First-principles data

crystal  case  method  remark  initial-state energy, EIS, with the lone neutral site and NH3 in the gas phase as the energy zero [eV]
normal Ge-Ge bond near the interface between nitrided GeO2 and Ge(001)  1.1 Å into the Ge from interface 2, total charge 0, reaction: among the atoms of Ge-Ge + NH3, a step that breaks Ge-N, Ge-Ge and N-H and forms Ge-H, Ge-H, Ge-O and Ge-N  r2SCAN+rVV10  one path at one site in one model; an end point may not be fully relaxed; the path dips below its start; not checked against measurements  0.25